Simulation summary

Ti₄NbN₅ (C2/m) was studied in PBE, where its density of states within about 0.2 eV of the Fermi level equals 0.433 states/eV per atom.
B11 TiAg (P4/nmm) (+1.5% uniaxial strain along [100]) was studied in PBE, where its density of states within about 0.2 eV of the Fermi level equals 0.424 states/eV per atom and its mean Fermi velocity equals 4.319 10⁵ m/s.
AlBNSb (R3m) was studied in r2SCAN+D3(BJ), where its density of states within about 0.2 eV of the Fermi level equals 0.122 states/eV per atom.
MgGe₂WO₅ (P3m1) was studied in r2SCAN (remark: doubtful), where its density of states within about 0.2 eV of the Fermi level equals 0.296 states/eV per atom.
SrAl₂PbO₆ (P4/mmm) (under 4 GPa) was studied in PW91, where its density of states within about 0.2 eV of the Fermi level equals 0.630 states/eV per atom.
Within PBEsol, Ag₆InSn (Pmm2) (biaxially strained by +0.5% in the (100) plane) is found to have a density of states within about 0.2 eV of the Fermi level of 0.306 states/eV per atom.
Within PBEsol, HfCo₂Si₂ (I4/mmm) is found to have a density of states within about 0.2 eV of the Fermi level of 0.541 states/eV per atom.
Co₄Pd₃Ni (Amm2) ((001)-plane biaxial strain: -3%, cell clamped out of plane) was studied in PBEsol, where its density of states within about 0.2 eV of the Fermi level equals 0.939 states/eV per atom, its spin polarisation near the Fermi level equals -68.32 %, its largest spin moment on one atom equals 1.765 μB and its mean in-plane stress, positive in tension equals -17.89 GPa.